{"compound": "CsRb3F8", "space_group": "Immm", "method": "r2SCAN+SOC", "energy of mixing from CsF2 and RbF2 in the I4/mmm structure [meV/atom]": 4.972}